formula & case & theory & remark & ¹⁷O quadrupole coupling constant (C_Q) [MHz] \\
\hline
amorphous In-Ga-Zn-O (In:Ga:Zn = 4:1:1) & O atom (bonded to 3 In and 1 Ga at 2.05 to 2.29 Å), quenched structure 1, no defects & HSE06 on r2SCAN geometries & such values missed their lab check; a learned potential made the glass & -1.81 \\